trigonal ZrMoN2 (P-3m1); PET-OMat-S (machine-learned potential); G_VRH 147.0 GPa; VRH-averaged elastic modulus E 370.8 GPa; elastic stiffness constant C11 393.0 GPa; elastic stiffness constant C12 121.2 GPa; elastic stiffness constant C13 213.4 GPa; elastic stiffness constant C33 514.5 GPa
Ca2H3AsO6 (P-62m); SevenNet-0 (machine-learned potential); formation energy -1.7 eV atom⁻¹